Compound; System; Functional; Remark; Adsorption Gibbs free energy ΔG_ads(T, p) at T = 200 °C and p = 10 Pa, harmonic approximation [eV]; Adsorption Gibbs free energy ΔG_ads(T, p) at T = 300 °C and p = 10 Pa, harmonic approximation [eV]; Adsorption Gibbs free energy ΔG_ads(T, p) at T = 400 °C and p = 10 Pa, harmonic approximation [eV]
Hacac adsorbed on Al/Cu-terminated θ-CuAl2(101); Hacac: acetylacetone (enol); rev-vdW-DF2; this method missed its lab check on binding energies; 0.21; 0.50; 0.79